Computed values

Calculations on LiBe2(BO3)F2 (P1) with GGA-PBE yield a volume of 12.8 Å³/atom.

With GGA-PBE, we obtain for RbMnP (P4/nmm) a volume of 30.5 Å³/atom.

With r²SCAN, we obtain for EuNi2As2 (I4/mmm) a G of 43 GPa and a Young's modulus of 111 GPa.

Calculations on monoclinic Rb2Li2PbO4 (C2/m) with r²SCAN yield a volume of 14.5 Å³/atom.

Calculations on tetragonal LaAuO (P4/nmm) with GGA-PBE yield a volume of 21.0 Å³/atom.

With r²SCAN, we obtain for hexagonal NaTlIn (P63mc) a formation energy per atom of -0.15 eV/atom.

Calculations on rock-salt AgF with HSE yield a computed Eg^dir of 3.05 eV. Experiment gives it a smallest direct gap of 4.63 eV (single crystal, direct transition at zone centre).

Calculations on monoclinic ZnS2O7 (P21) with r²SCAN yield a r2SCAN electronic dielectric constant of 2.49.